Simulation summary

NaS<sub>2</sub> (I-42d), (110) face, 3.4 Å thick layer / DFT-PBE / electron affinity: 2.94 eV
GaTe, 2D sheet / DFT-r2SCAN / electron affinity: 3.71 eV
ordered Ge<sub>0.25</sub>Si<sub>0.75</sub> (R3m), (11-20) face, H-terminated 5.8 Å slab / PBE0@PBE / electron affinity: 2.72 eV
Li<sub>2</sub>ZrN<sub>2</sub> (P-3m1), (10-11) face, 5.0 Å thick layer / DFT-r2SCAN / electron affinity: 0.99 eV
gamma-GaSe, 2D sheet, 2L / LDA+SOC / electron affinity: 4.26 eV; vs measured: GaSe (phase not stated): electron affinity 3.35 eV
cubic GaAs, (110) face, 16.0 Å thick layer / HSE06@PBE / electron affinity: 3.74 eV; vs measured: electron affinity 4.07 eV (single crystal, (110) face, photoelectric threshold minus gap)
α-CsCl, (110) face, 14.4 Å thick layer / WC / electron affinity: 0.83 eV
ordered AlP<sub>0.2</sub>As<sub>0.8</sub> (R3m), (11-20) face, 6.0 Å thick layer / rev-vdW-DF2 / electron affinity: 5.19 eV
Cs<sub>3</sub>OCl (Pnma), (010) face, 4.5 Å thick layer / DFT-PBE / electron affinity: 1.07 eV
ordered Ga<sub>0.8</sub>Al<sub>0.2</sub>P (R3m), (11-20) face, 5.8 Å thick layer / vdW-DF-cx / electron affinity: 4.98 eV
HAlO2 (Pa-3), (001) surface, 9.5 Å film / DFT-PBEsol / electron affinity: 2.74 eV
ordered Mg<sub>0.5</sub>Cd<sub>0.5</sub>Te (R3m), (11-20) face, 9.3 Å thick layer / DFT (LDA) / electron affinity: 4.05 eV